| Compound | Space group | Functional | Arithmetic mean of the Voigt and Reuss shear moduli [GPa] | VRH Young's modulus [GPa] | Elastic constant C11 [GPa] | Elastic constant C12 [GPa] | Elastic constant C13 [GPa] | Elastic constant C33 [GPa] |
|---|---|---|---|---|---|---|---|---|
| CrHfN5Ti3 | I4mm | PET-OMat-S (machine-learned potential) | 138.1 | 350.0 | 443.3 | 182.2 | 127.5 | 497.3 |